First-principles data

Si(111):H (1 H per top Si), etch step (*Si)Ge(OH)3 + HCl(g) → *SiH + GeCl(OH)3(g) (HCl breaking the last Ge-Si back bond), 1.15 nm² slab model by HSE06-D3(BJ)//r2SCAN+rVV10 with a ωB97M-V cluster correction (remark: r2SCAN+rVV10 missed its lab check on barriers) -> E_act (adsorbed reactants → TS) 1.92 eV, transition-state energy minus the sum of the isolated reactant energies 1.54 eV, backward barrier from the surface-bound products 1.92 eV
amorphous SiO2 with 4.1 OH per nm², reaction O-H* + Si(nPr)Cl3 → O-Si(nPr)Cl2* + HCl (first ligand exchange), 1.45 nm² cell by r2SCAN+rVV10 (remark: this method missed its lab check on barriers; a higher saddle may lie on the way; one patch of a glass that a learned potential made) -> barrier height referenced to the adsorbed state 1.27 eV, ΔE‡ measured from the infinitely separated reactants 0.46 eV, backward barrier from the adsorbed products 1.17 eV, overall barrier height, largest energy difference between any state and a later, higher one, counting desorption 1.27 eV
hydroxylated monoclinic ZrO₂(001) with 7.5 bridging OH/nm², reaction O-H* + O-HfCl3* → (O)2HfCl2* + HCl (later ligand exchange; following O-H* + HfCl4 → O-HfCl3* + HCl; the grafted Hf is bonded to two O and one OH of the surface), lateral cell area of 1.07 nm² by rev-vdW-DF2//r2SCAN+rVV10 (remark: r2SCAN+rVV10 missed its lab check on barriers; a lower path may exist; the saddle may be that of another motion) -> activation energy barrier (Ea) 1.81 eV, backward barrier from the adsorbed products 0.12 eV, overall barrier height, largest energy difference between any state and a later, higher one, counting desorption 2.10 eV
otherwise bare Si(001)-(2×1), reaction H* + H* → H2(g) (recombinative desorption) at facing atoms of two dimer rows (Ge-H and Ge-H), lateral cell area of 2.36 nm² by rev-vdW-DF2//r2SCAN+rVV10 (remark: r2SCAN+rVV10 missed its lab check on barriers; a bare dimer is flat rather than buckled in some state; a state with two lone dangling bonds may have a lower, spin-polarized form) -> activation energy barrier (Ea) 1.64 eV, backward barrier from the adsorbed products 0.27 eV
(0001) surface of β-Si₃N₄ with 6.0 OH and 6.0 NH groups per square nanometre, reaction Ru(acac)2(CO)2 → Ru(acac)2(CO)* + CO (Ru(acac)2(CO)2 = bis(acetylacetonato)dicarbonylruthenium), slab cell with a surface area of 1.50 nm² by r2SCAN+rVV10 (remark: this method missed its lab check on barriers; a lower path may exist; the saddle may be that of another motion; the slab has a lower form) -> surface reaction barrier starting from the adsorbed state 2.15 eV, transition-state level, with the zero of energy at the separated reactants 1.23 eV
clean (111) surface of copper, reaction RuO4 → RuO4* (between the inhibitors) at a full inhibitor layer of aniline (bound by aniline → C6H6N* + ½ H2; 5.4 per nm²), less one molecule per cell,, slab cell with a surface area of 1.48 nm² by rev-vdW-DF2//r2SCAN+rVV10 (remark: not checked against measurements; the adsorbed precursor is ionized, so this holds only at about one per cell; the top may be a constrained point on the way into the layer) -> surface reaction barrier starting from the adsorbed state 1.09 eV
amorphous Al2O3 with 7.2 OH per nm², reaction Ru(PhEt)(Et-chd) → Ru(PhEt)* + Et-chd (Ru(PhEt)(Et-chd) = (1-ethyl-1,4-cyclohexadiene)(ethylbenzene)ruthenium), 1.11 nm² cell by r2SCAN+rVV10 (remark: this method missed its lab check on barriers; a lower path may exist; from a constrained structure, not a true saddle; one patch of a glass that a learned potential made; the slab has a lower form) -> surface reaction barrier starting from the adsorbed state 2.57 eV, transition-state level, with the zero of energy at the separated reactants 1.36 eV
Cl-terminated Ge(001)-(2×1) except at the reaction site, reaction GeH4(g) → GeH3* + H* (dissociative adsorption) at the two atoms of one dimer (bare Ge and bare Ge), lateral cell area of 2.56 nm² by rev-vdW-DF2//r2SCAN+rVV10 (remark: r2SCAN+rVV10 missed its lab check on barriers) -> barrier height referenced to the adsorbed state 1.07 eV, ΔE‡ measured from the infinitely separated reactants 0.48 eV
HfO₂(-111) (monoclinic, fluorinated surface, 18.3 F/nm²), ligand transfer F* + SiCl3(CH3) → Cl* + SiFCl2(CH3), which hands Cl to a top Hf atom (originally bonded to 5 F and 3 O), A = 1.31 nm² per surface cell by RPBE//r2SCAN+rVV10 (remark: r2SCAN+rVV10 missed its lab check on barriers; the starting site has a lower form; the surface is metastable, as it has a lower form) -> E(TS) − E(adsorbed state) 1.56 eV, relative energy of the transition state, with the separated reactants as zero 1.89 eV, backward barrier from the adsorbed product state 0.63 eV
clean (0001) surface of ruthenium, reaction [C4H8S]H* + RuO4 → [C4H8S]ORuO2(OH)* at a full inhibitor layer of butanethiol (bound by BuSH → C4H9S* + ½ H2; 5.7 per nm²), slab cell with a surface area of 1.57 nm² by rev-vdW-DF2//r2SCAN+rVV10 (remark: not checked against measurements; the adsorbed precursor is ionized, so this holds only at about one per cell) -> surface reaction barrier starting from the adsorbed state 1.28 eV
bare TiN(100), reaction [C4H10O3P]* + Ru(PhEt)(Et-chd) → [C4H10O3P]Ru(PhEt)* + Et-chd (Ru(PhEt)(Et-chd) = (1-ethyl-1,4-cyclohexadiene)(ethylbenzene)ruthenium) at a full inhibitor layer of butylphosphonic acid (bound by BuPO3H2 → PC4H10O3* + ½ H2; 5.6 per nm²), 1.78 nm² cell by r2SCAN+rVV10 (remark: not checked against measurements; from a constrained structure, not a true saddle; its electronic state is in doubt) -> surface reaction barrier starting from the adsorbed state 8.93 eV